First-principles data

MnTi₄S₈ in C2/m, #12 by r²SCAN → average QTAIM charge of Mn 1.32 e, average QTAIM charge of Ti 1.80 e, average QTAIM charge of S -1.06 e
KTlMn₂Cl₆ in C2/c, #15 by r²SCAN+U+rVV10 → average QTAIM charge of K 0.85 e, average QTAIM charge of Tl 0.77 e, average QTAIM charge of Mn 1.42 e, average QTAIM charge of Cl -0.74 e
Cr₂Pt₈P in P4/mmm, #123 by r²SCAN → average QTAIM charge of Cr 1.20 e, average QTAIM charge of Pt -0.34 e, average QTAIM charge of P 0.34 e
HfPt5Ge in P4/mmm by r²SCAN → average QTAIM charge of Hf 2.03 e, average QTAIM charge of Pt -0.55 e, average QTAIM charge of Ge 0.74 e
YPt4Al3 in R-3m by r²SCAN → average QTAIM charge of Y 1.87 e, average QTAIM charge of Pt -2.06 e, average QTAIM charge of Al 2.12 e
Sc₅HfRh₆ in Cmmm, #65 by r²SCAN → average QTAIM charge of Sc 1.58 e, average QTAIM charge of Hf 1.63 e, average QTAIM charge of Rh -1.59 e
CrNi9Zn2 in P4/mmm by r²SCAN → average QTAIM charge of Cr 0.87 e, average QTAIM charge of Ni -0.17 e, average QTAIM charge of Zn 0.31 e
BiInSe in Pnma, #62 by r²SCAN+rVV10 → average QTAIM charge of Bi 0.03 e, average QTAIM charge of In 0.83 e, average QTAIM charge of Se -0.86 e
Nb2Pd8In in C2/m by r²SCAN → average QTAIM charge of Nb 1.44 e, average QTAIM charge of Pd -0.45 e, average QTAIM charge of In 0.75 e
C₁₂H₈N₂O₄Pd in P2₁/c, #14 by r²SCAN+rVV10 → average QTAIM charge of N -1.29 e, average QTAIM charge of H 0.12 e, average QTAIM charge of Pd 0.89 e, average QTAIM charge of C 0.45 e, average QTAIM charge of O -1.18 e
SrAg₂NiF₆ in P2₁/c, #14 by r²SCAN+U → average QTAIM charge of Ag 0.77 e, average QTAIM charge of Sr 1.70 e, average QTAIM charge of Ni 1.50 e, average QTAIM charge of F -0.79 e
LaNb₂N₃ in Immm, #71 by r²SCAN → average QTAIM charge of La 1.68 e, average QTAIM charge of Nb 1.76 e, average QTAIM charge of N -1.73 e
Sr₆Au₂Zn in Fmmm, #69 by r²SCAN+rVV10 → average QTAIM charge of Sr 0.97 e, average QTAIM charge of Au -2.04 e, average QTAIM charge of Zn -1.77 e
Ta₃MoZn₈ in P3m1, #156 by r²SCAN → average QTAIM charge of Ta 0.71 e, average QTAIM charge of Mo 0.05 e, average QTAIM charge of Zn -0.27 e
Mn₅V₄O₁₂ in C2/c, #15 by r²SCAN+U → average QTAIM charge of Mn 1.62 e, average QTAIM charge of V 1.94 e, average QTAIM charge of O -1.32 e
Ca5Ag2In in I4/mcm by r²SCAN → average QTAIM charge of Ca 1.28 e, average QTAIM charge of Ag -1.76 e, average QTAIM charge of In -2.88 e